Computed values

[PBEsol] MnCo [P4/mmm]: heat of formation = -0.07 eV/atom
[r²SCAN] NbAs [I41md]: heat of formation = -0.79 eV/atom